Task: estimate the PET-OMat-S (machine-learned potential) result for ScPt5Zn4 intermetallic (P4/mmm).
Answer: K0 164 GPa

Q: What does PET-MAD-S 1.6 (machine-learned potential) give for BaPtBi intermetallic (P6_3/mmc)?
A: The K0 is 52 GPa.

Q: What does PET-OMat-S (machine-learned potential) give for Fe2Cu4AlIn7 (C2)?
A: The K0 is 70 GPa.

Task: estimate the DFT (PBEsol) result for Co2AgAl3 intermetallic (P4/mmm).
Answer: K0 151 GPa